Simulation summary

| Compound | Symmetry | Method | Compression modulus [GPa] |
|---|---|---|---|
| Ni3V2O6 | P-1 | r²SCAN+U | 171 |
| Sn3In4O12 | R3, no. 146 | r2SCAN | 185 |
| Cu4SiO6 | I-42d, no. 122 | r²SCAN+U | 134 |
| AcFeNi2 | R-3m | PBEsol | 96 |
| Nb2Fe | P-3m1 | r2SCAN | 163 |
| GaCo3Mn2 | Cmmm, no. 65 | r2SCAN | 165 |
| W2Mo2CH2 | Pbam, no. 55 | r2SCAN | 309 |
| Mo5Fe3O12 | P1, no. 1 | r²SCAN+U | 200 |
| Fe2Sc3Si3 | Cmcm, no. 63 | r2SCAN | 110 |
| GaIn2CoO6 | Amm2, no. 38 | r2SCAN | 187 |
| Cu5Li2AsCl | P4/nmm, no. 129 | r2SCAN | 60 |
| Fe2NiPt | P4/mmm | r2SCAN | 202 |
| TcRuFeO6 | C2, no. 5 | r²SCAN+U | 198 |
| Ba2MnO6H6 | P21/c, no. 14 | r²SCAN+U | 44 |
| NbPtGe | Pnma | r2SCAN | 204 |
| InFeO3 | Pna21, no. 33 | r2SCAN | 133 |